At the Tersoff (force field) level, GeSi7 (Amm2) (at 3 GPa) shows a lowest optical phonon frequency at Γ (imaginary shown as negative) of 135.8 cm-1.

According to PET-OMat-S (machine-learned potential), Ag4PdNiSn2 (P-4m2) (remark: doubtful: it relaxed to a cell whose proportions differ from the given one's by over 8%) has a lowest optical phonon frequency at Γ (imaginary shown as negative) of 39.57 cm-1.

According to PET-OMat-S (machine-learned potential), TaW3CN3 (P3m1) has a lowest optical phonon frequency at Γ (imaginary shown as negative) of 68.41 cm-1.

At the MACE-MPA-0 (machine-learned potential) level, zinc blende gallium arsenide (sheared by +3% between the [110] and [001] axes) shows a lowest optical phonon frequency at Γ (imaginary shown as negative) of 245.2 cm-1.

At the PET-OMat-S (machine-learned potential) level, CdAs2 (Pna21) shows a lowest optical phonon frequency at Γ (imaginary shown as negative) of 36.49 cm-1.

According to MACE-MPA-0 (machine-learned potential), magnesium orthosilicate (Mg2SiO4) (Fd-3m) (sheared by +3.6% between the [001] and [110] axes) has a lowest optical phonon frequency at Γ (imaginary shown as negative) of 189.0 cm-1.

According to DFT (r2SCAN), GaAlP2 (P3m1) (-3% uniaxial strain along [11-20]) has a lowest optical phonon frequency at Γ (imaginary shown as negative) of 94.78 cm-1, a mean high-frequency relative permittivity of 8.312 and a n_avg (long-wavelength limit, mean over directions) of 2.883.

According to SevenNet-l3i5 (machine-learned potential), AuInAs2 (P4/mmm) has a lowest optical phonon frequency at Γ (imaginary shown as negative) of -81.71 cm-1.